First-principles data

## bare Co(0001), ordered monolayer of the carboxylic acid C7H5F9O2 (R-COOH → RCOO* + ½ H2, R = 1H,1H,2H,2H-perfluorohexyl), 3.17 molecules per nm², 1 per cell
BEEF-vdW on rev-vdW-DF2 geometries results
remark: not checked against measurements; uncertain by about 0.2 μB
change in the ferromagnetic slab's spin magnetic moment on monolayer formation: 0.0 μB per molecule

## pristine (111) facet of Ni, ordered monolayer of the carboxylic acid C12H25NO2 (R-COOH → RCOO* + ½ H2, R = 11-aminoundecyl), 5.5 molecules/nm², 2 per cell
r²SCAN+rVV10 on rev-vdW-DF2 geometries results
remark: not checked against measurements; uncertain by about 0.2 μB
change in the ferromagnetic slab's spin magnetic moment on monolayer formation: 0.0 μB per molecule